{"compound": "Mn3Pt(311) slab", "space_group": "Pm-3m", "system": "4.3-Å-thick slab", "method": "DFT (PBEsol)", "remark": "doubtful", "net magnetic moment [μB/atom]": 1.1}
{"compound": "HfZrV2S8", "space_group": "C2/m", "method": "DFT (r2SCAN)", "net magnetic moment [μB/atom]": 0.2}
{"compound": "Mn2Ga5(100) slab", "space_group": "P4/mbm", "system": "8.7-Å-thick slab", "method": "DFT (r2SCAN)", "net magnetic moment [μB/atom]": 0.8}
{"compound": "uranium monoantimonide (USb)", "space_group": "Pm-3m", "system": "(110) surface, 10.4-Å-thick slab", "method": "rVV10", "net magnetic moment [μB/atom]": 1.5}
{"compound": "PuAs", "space_group": "Fm-3m", "system": "(110) surface, 12.2 Å film", "method": "DFT (PBEsol)", "net magnetic moment [μB/atom]": 2.5}
{"compound": "CrRu2", "space_group": "Pnma", "system": "(010) surface, 6.0 Å film", "method": "vdW-DF2", "remark": "doubtful", "net magnetic moment [μB/atom]": 0.3}
{"compound": "TiFeIrGa(110) slab", "space_group": "F-43m", "system": "6.3-Å-thick slab", "method": "DFT (r2SCAN)", "remark": "doubtful", "net magnetic moment [μB/atom]": 0.4}
{"compound": "RuFeIr3", "system": "(001) film, about 10 Å thick (on the ordered crystal's own axes)", "method": "DFT (PBEsol)", "net magnetic moment [μB/atom]": 0.3}
{"compound": "NaFeGe2O6", "space_group": "C2/c", "system": "(001) surface, 7.9 Å film", "method": "r²SCAN+rVV10", "remark": "not the ground state", "net magnetic moment [μB/atom]": 0.5}
{"compound": "Sc3MnAl3Si2(10-10) slab", "space_group": "P-62m", "system": "17.1-Å-thick slab", "method": "DFT (PBEsol)", "remark": "not the ground state", "net magnetic moment [μB/atom]": 0.1}
{"compound": "MnSnSe4", "space_group": "C2/m", "system": "two-dimensional (2D) nanosheet, 2 layers thick", "method": "v2-sregTM", "net magnetic moment [μB/atom]": 0.5}
{"compound": "beta-YF3-type gadolinium(III) fluoride(010) slab", "system": "10.4-Å-thick slab", "method": "DFT (PBEsol)", "net magnetic moment [μB/atom]": 1.8}